First-principles data

DFT-LDA predicts that zinc at the gallium position (next to 1 N) in Al6Ga2N7P in P3m1, #156 (25% Zn doping) has a DOS near EF (about ±0.4 eV) of 0.057 states/eV per atom.